(211)-oriented cubic La2P surface (space group Fm-3m)
functional: r2SCAN+rVV10
work function: 2.76 eV

tetragonal GeSbTa (space group P4/nmm)
functional: DFT-r2SCAN
formation energy: -0.21 eV/atom

Na8(O2)(PO4)2 (space group P-1)
functional: DFT-HSE06
computed least direct gap: 4.80 eV

trigonal Mg3Zr (space group P-3m1)
functional: DFT-r2SCAN
volume: 23.0 Å³/atom

rhombohedral CeHfN2 (space group R-3m)
functional: DFT-HSE06
formation energy: -1.73 eV/atom

Rb2CdHfO4 (space group P2/m)
functional: DFT-r2SCAN
electronic permittivity by r2SCAN: 3.77

trigonal PTe2Zr2 (space group P-3m1)
functional: DFT-r2SCAN
density: 5.89 g/cm³
energy above competing phases: -16 meV/atom
cohesive energy: 5.14 eV/atom
states at Fermi level: 0.32 per eV per atom

ThTeF2 (space group Pmc21)
functional: r2SCAN+D4
formation energy: -3.25 eV/atom

BAs doped to 10^18.85 cm⁻³ with beryllium, grown at 900 °C in 10^−1 bar of hydrogen with the anion chemical potential a fraction 0.5 of the way from the anion-poor to the anion-rich limit, and subsequently annealed at 700 °C
functional: HSE06 (33% exact exchange in cubic BN) defect energies in mass action
remark: an upper limit
log10 of the compensating charge per cm³: 12

orthorhombic P3RbSi3 (space group Cmc2_1)
functional: r2SCAN+rVV10
formation energy: -0.36 eV/atom

Cs2NaSbI6 (space group P21/c)
functional: r2SCAN+rVV10
magnetic moment: 0.00 μB/atom

tetragonal Ba3O5Zr (space group P4/mmm)
functional: DFT-r2SCAN
density: 5.92 g/cm³
cohesive energy: 6.12 eV/atom